First-principles data

r2SCAN with HSE06 band edges run on Ta3N5 (Cmcm), Ir on Ta's site, on the 8f site with 6 N neighbours at a mean 2.09 Å (remark: a further charge may be stable) finished: minimum stable charge state = -2 e
DD-RSH-CAM run on MgZnSe2 (P-4m2), Y on Zn's site, an ordered alloy (remark: a further charge may be stable; this method missed its lab check) finished: minimum stable charge state = -1 e